DFT results

Sb2InGaSe4Te2 in Cm; DFT (LDA) (remark: doubtful: the cell and its end members may not have kept one structure); energy of mixing from SbGaSe2Te and SbInSe2Te in the Cm structure -4.534 meV/atom